First-principles data

DFT (r2SCAN) gives orthorhombic Pt3BaGeSb [#63] a mean Bader charge (Ba) of 1.46 e, a mean Bader charge (Pt) of -0.87 e, a mean Bader charge (Ge) of 0.61 e and a mean Bader charge (Sb) of 0.54 e.
r2SCAN+U predicts that monoclinic TiNpSr2O6 [#12] has a mean Bader charge (Sr) of 1.62 e, a mean Bader charge (Np) of 2.44 e, a mean Bader charge (Ti) of 2.39 e and a mean Bader charge (O) of -1.34 e.